Formula, Case, Theory, Remark, "Minimum segregation energy over all sites, referenced to an interstitial site in bulk NiAl (negative = attractive) [eV]"
interstitial F at the Σ3 (111)[1-10] symmetric tilt grain boundary in NiAl with the CsCl structure, one solute atom per 0.57 nm², r²SCAN, not checked against measurements, -1.43